Computed values

formula  symmetry  case  functional  result
KTe4  R-3  -  DFT-HSE06  calculated electronic band gap 0.70 eV
VU2N4  I4/mmm  no spin  DFT-r2SCAN  compression modulus 244 GPa